LaPr3Co8Sb8 [P4/mmm] by DFT (r2SCAN) => bulk modulus B_0 100 GPa